crystal, space group, functional, volume per atom [Å^3/atom]
monoclinic MgAl2HfN4, #10, hybrid DFT (HSE06), 9.6